According to HSE06 ΔSCF, a Ge atom (bonded to 1 H at 1.51 Å, 1 O at 1.78 Å and 2 Ge at 2.41 to 2.42 Å; bonded to the added H; 1.0 Å into the Ge from the interface) at interstitial H (charge -1; 0.1 Å into the amorphous GeO2 from the interface) in a stack of GeO2 on (001) germanium (remark: atoms' shifts narrowly missed their lab check; one small model of the interface; includes a wider rearrangement of the stack; atoms move off their sites) has a core-level Ge 2p binding-energy shift (relative to the same atom without the defect) of -0.85 eV.
At the r²SCAN ΔSCF level, P on Ge's site next to a vacancy of Ge in alpha-quartz GeO2 (space group P3121) (charge -1, atom: Ge with 5 O at 1.77 to 1.94 Å, 3.1 Å from the defect) (remark: such values missed their lab check) shows a core-level Ge 2p binding-energy shift (relative to the perfect crystal) of -0.67 eV, an initial-state part of the Ge 2p shift (relative to the perfect crystal) of -0.59 eV and a final-state (screening) part of the Ge 2p shift (relative to the perfect crystal) of -0.08 eV.
According to HSE06 ΔSCF on r²SCAN geometries, a substitutional silicon impurity at the yttrium site next to a substitutional germanium impurity at the yttrium site in bixbyite O3Y2 (charge 0, on the Y site with 6 O at 2.25 to 2.33 Å and the Y site with 6 O at 2.28 Å, atom: Ge with 3 O at 1.89 to 2.04 Å, part of the defect) (remark: such values missed their lab check) has a core-level Ge 2p binding-energy shift (relative to Ge on Y's site at charge +1) of -1.81 eV.
According to r²SCAN ΔSCF, Ge on Ga's site next to Mg on Ga's site in β-Ga2O3 (space group C2/m) (charge 0, on the Ga site with 4 O at 1.84 to 1.87 Å and the Ga site with 6 O at 1.94 to 2.07 Å, atom: Ge with 4 O at 1.74 to 1.79 Å, part of the defect) (remark: such values missed their lab check) has a core-level Ge 2p binding-energy shift (relative to Ge on Ga's site at charge +1) of -0.43 eV, an initial-state part of the Ge 2p shift (relative to Ge on Ga's site at charge +1) of -0.45 eV and a final-state (screening) part of the Ge 2p shift (relative to Ge on Ga's site at charge +1) of 0.02 eV.
According to r²SCAN ΔSCF, Sb on Ge's site next to a vacancy of Ge in diamond-cubic Ge (space group Fd-3m) (at the measured lattice, charge -3, atom: Ge with 3 Ge at 2.45 to 2.46 Å and 1 Sb at 2.66 Å, 2.7 Å from the defect) (remark: such values missed their lab check; one k-point can split like atoms by about 0.3 eV) has a core-level Ge 2p binding-energy shift (relative to the perfect crystal) of -0.60 eV, an initial-state part of the Ge 2p shift (relative to the perfect crystal) of -0.53 eV and a final-state (screening) part of the Ge 2p shift (relative to the perfect crystal) of -0.07 eV.